Formula & Case & Functional & Remark & Result \\
\hline
gaseous RhF3 & name: rhodium trifluoride & PBE0-D3(BJ)//ωB97X-D3(BJ) & not checked against measurements & IE_v 11.54 eV; vertical EA 2.90 eV \\
gaseous AlCl2(SH) & name: dichloro(sulfanyl)aluminium & r2SCAN-D4//ωB97X-D3(BJ) & not checked against measurements & IE_v 10.39 eV; adiabatic ionization potential 9.94 eV; electron affinity E(optimized neutral) − E(optimized anion) 1.25 eV; vertical detachment energy of the anion 2.38 eV \\
gaseous InCl3(CO) & name: carbonyltrichloroindium & PBE0-D3(BJ)//ωB97X-D3(BJ) & not checked against measurements & IE_v 11.03 eV; adiabatic ionization potential 10.42 eV; vertical EA 0.72 eV \\
gaseous Cu(acac)(NCMe) & name: (acetonitrile)(acetylacetonato)copper & PBE0-D3(BJ)//ωB97X-D3(BJ) & not checked against measurements; the double hybrid and the other functionals disagree & IE_v 6.75 eV; adiabatic ionization potential 6.37 eV \\
gaseous IrH3 & name: iridium trihydride & r2SCAN-D4//ωB97X-D3(BJ) & not checked against measurements; includes a large, rough spin-orbit shift & IE_v 8.95 eV \\
gaseous Te(NH2) & name: amidotellurium & PBE0-D3(BJ)//ωB97X-D3(BJ) & not checked against measurements & IE_v 8.17 eV; vertical EA 1.14 eV; electron affinity E(optimized neutral) − E(optimized anion) 1.51 eV; vertical detachment energy of the anion 1.62 eV \\
gaseous Y(OH) & name: hydroxoyttrium & ωB97M-V//ωB97X-D3(BJ) & not checked against measurements & IE_v 6.22 eV; adiabatic ionization potential 6.19 eV \\
gaseous S(O)H & name: hydridooxosulfur & B2GP-PLYP-D3(BJ)//ωB97X-D3(BJ) & not checked against measurements & IE_v 10.05 eV; adiabatic ionization potential 9.99 eV; vertical EA 1.05 eV; vertical detachment energy of the anion 1.31 eV \\
gaseous BMe2(NH2) & name: aminodimethylborane & ωB97M-V//ωB97X-D3(BJ) & - & IE_v 10.52 eV \\
gaseous ZnCpEt & name: (cyclopentadienyl)(ethyl)zinc & ωB97M-V//ωB97X-D3(BJ) & not checked against measurements & IE_v 8.56 eV; adiabatic ionisation energy to the rearranged cation 8.13 eV \\
gaseous Mo(PF3)5 & name: pentakis(trifluorophosphine)molybdenum & ωB97M-V//ωB97X-D3(BJ) & not checked against measurements & IE_v 9.00 eV; adiabatic ionization potential 8.26 eV; vertical EA 2.15 eV; electron affinity E(optimized neutral) − E(optimized anion) 2.63 eV; vertical detachment energy of the anion 3.16 eV \\
gaseous GeF2(NH2)2 & name: diaminodifluorogermane & CCSD(T)//ωB97X-D3(BJ) & not checked against measurements & IE_v 10.99 eV; adiabatic ionization potential 9.98 eV; electron affinity E(optimized neutral) − E(optimized anion) 0.03 eV; vertical detachment energy of the anion 2.47 eV \\
gaseous Ir(hfac)(CO) & name: carbonyl(hexafluoroacetylacetonato)iridium & B2GP-PLYP-D3(BJ)//ωB97X-D3(BJ) & not checked against measurements & IE_v 8.67 eV; adiabatic ionization potential 8.54 eV; electron affinity E(optimized neutral) − E(optimized anion) 2.63 eV; vertical detachment energy of the anion 3.30 eV \\
gaseous SnH2(thf) & name: dihydrido(tetrahydrofuran)tin & ωB97M-V//ωB97X-D3(BJ) & not checked against measurements & IE_v 7.70 eV; AIE (cation is a loosely bound fragment complex) 6.69 eV; EA_ad (anion is a loosely bound fragment complex) 0.73 eV; anion VDE (anion is a weakly bound complex of fragments) 1.39 eV \\
gaseous Te(CF3) & name: (trifluoromethyl)tellurium & B2GP-PLYP-D3(BJ)//ωB97X-D3(BJ) & not checked against measurements & IE_v 9.37 eV; adiabatic ionization potential 9.20 eV; vertical EA 2.46 eV; electron affinity E(optimized neutral) − E(optimized anion) 2.57 eV; vertical detachment energy of the anion 2.68 eV \\
gaseous SiMe2Br2 & name: dibromodimethylsilane & r2SCAN-D4//ωB97X-D3(BJ) & not checked against measurements; an electronic state is unsure & IE_v 9.72 eV \\
gaseous BaO & name: barium monoxide & B2GP-PLYP-D3(BJ)//ωB97X-D3(BJ) & not checked against measurements & IE_v 6.94 eV; adiabatic ionization potential 6.70 eV; vertical EA 0.33 eV; electron affinity E(optimized neutral) − E(optimized anion) 0.40 eV; vertical detachment energy of the anion 0.37 eV \\
gaseous MnCl(CO)3 & name: tricarbonylchloromanganese & r2SCAN-D4//ωB97X-D3(BJ) & not checked against measurements; the double hybrid and the other functionals disagree & IE_v 9.39 eV; vertical detachment energy of the anion 2.52 eV \\
gaseous Ga(SiH3)2 & name: bis(silyl)gallium & r2SCAN-D4//ωB97X-D3(BJ) & not checked against measurements & IE_v 7.23 eV; adiabatic ionization potential 6.36 eV; vertical EA 1.19 eV; electron affinity E(optimized neutral) − E(optimized anion) 1.83 eV; vertical detachment energy of the anion 2.42 eV \\
gaseous ScH3 & name: scandium trihydride & r2SCAN-D4//ωB97X-D3(BJ) & not checked against measurements & IE_v 9.69 eV; adiabatic ionisation energy to the rearranged cation 7.27 eV; vertical EA 0.80 eV; electron affinity E(optimized neutral) − E(optimized anion) 1.00 eV; vertical detachment energy of the anion 1.17 eV \\
gaseous SiH3(OMe) & name: methoxysilane & PBE0-D3(BJ)//ωB97X-D3(BJ) & not checked against measurements & IE_v 10.42 eV; adiabatic ionization potential 9.92 eV \\
gaseous CrO2I2 & name: diiododioxochromium & B2GP-PLYP-D3(BJ)//ωB97X-D3(BJ) & not checked against measurements; the double hybrid and the other functionals disagree & IE_v 11.09 eV \\
gaseous HfCl4(NCMe) & name: (acetonitrile)tetrachlorohafnium & PBE0-D3(BJ)//ωB97X-D3(BJ) & not checked against measurements & IE_v 10.31 eV; adiabatic ionization potential 9.44 eV; vertical EA 0.44 eV; electron affinity E(optimized neutral) − E(optimized anion) 1.36 eV; vertical detachment energy of the anion 3.00 eV \\
gaseous SF4 & name: sulfur tetrafluoride & PBE0-D3(BJ)//ωB97X-D3(BJ) & not checked against measurements & IE_v 12.59 eV; vertical detachment energy of the anion 4.15 eV \\
gaseous GaMe(NHMe) & name: methyl(methylamido)gallium & PBE0-D3(BJ)//ωB97X-D3(BJ) & not checked against measurements & IE_v 7.35 eV; adiabatic ionization potential 6.17 eV; vertical EA 0.65 eV; electron affinity E(optimized neutral) − E(optimized anion) 1.12 eV; vertical detachment energy of the anion 1.42 eV \\
gaseous Se(NHMe)2 & name: bis(methylamido)selenium & ωB97M-V//ωB97X-D3(BJ) & not checked against measurements & IE_v 8.52 eV; adiabatic ionization potential 7.62 eV \\
gaseous Ta(CH2Ph)Cl4 & name: (benzyl)tetrachlorotantalum & PBE0-D3(BJ)//ωB97X-D3(BJ) & not checked against measurements & IE_v 8.74 eV; adiabatic ionization potential 8.06 eV; vertical EA 1.92 eV; electron affinity E(optimized neutral) − E(optimized anion) 2.17 eV; vertical detachment energy of the anion 2.39 eV \\
gaseous SbCl3(NH3) & name: amminetrichloroantimony & CCSD(T)//ωB97X-D3(BJ) & not checked against measurements & IE_v 9.75 eV; adiabatic ionization potential 9.11 eV; EA_ad (anion is a loosely bound fragment complex) 1.62 eV; anion VDE (anion is a weakly bound complex of fragments) 3.77 eV \\
gaseous SnMeI3 & name: triiodo(methyl)tin & B2GP-PLYP-D3(BJ)//ωB97X-D3(BJ) & not checked against measurements & IE_v 9.37 eV; adiabatic ionization potential 8.85 eV; electron affinity E(optimized neutral) − E(optimized anion) 2.14 eV \\
gaseous Ni(allyl) & name: (allyl)nickel & ωB97M-V//ωB97X-D3(BJ) & not checked against measurements; spin-contaminated & IE_v 6.87 eV \\
gaseous Rh(EtCp)(CO) & name: carbonyl(ethylcyclopentadienyl)rhodium & B2GP-PLYP-D3(BJ)//ωB97X-D3(BJ) & not checked against measurements; a ground state's spin is unsure & IE_v 6.85 eV; adiabatic ionization potential 6.71 eV; vertical EA 1.26 eV; electron affinity E(optimized neutral) − E(optimized anion) 1.55 eV \\
gaseous Bi(OH) & name: hydroxobismuth & CCSD(T)//ωB97X-D3(BJ) & not checked against measurements & IE_v 7.80 eV; adiabatic ionization potential 7.79 eV; vertical EA 0.98 eV; electron affinity E(optimized neutral) − E(optimized anion) 1.13 eV; vertical detachment energy of the anion 1.13 eV \\